DFT results

Formula & Case & Theory & Remark & Energy change on moving the solute from a substitutional site in bulk RuAl to the segregation site [eV] \\
\hline
substitutional Ti on the Al sublattice at the Σ7 (321)/[$\bar{1}$11] STGB in CsCl-type RuAl & substituting for Al 1.3 Å from the boundary plane, one solute atom per 1.00 nm² & r²SCAN & not checked against measurements & 0.22 \\
P substituting for Ru at the coincidence interface of RuAl(110) with O-terminated α-quartz SiO2(0001) & substituting for Ru 2.4 Å from the interface plane, one solute atom per 1.26 nm², matched at 10:6 surface cells, rotated by 0°, SiO2 strained by 1.1% and -1% & r²SCAN & not checked against measurements; an idealized interface, with no sites tried inside the SiO2; the partner has distorted; may not be fully relaxed; the host has moments that may be an artifact; the interface was relaxed in a higher electronic state & -3.39 \\
Mg substituting for Ru at the coincidence interface of RuAl(110) with Ti-terminated TiN(111) & substituting on the most compressed Ru site, one solute atom per 1.64 nm², matched at 13:21 surface cells, rotated by 11.3°, TiN strained by 1.7% and -1.2% & r²SCAN & not checked against measurements; an idealized interface, with no sites tried inside the TiN & 0.31 \\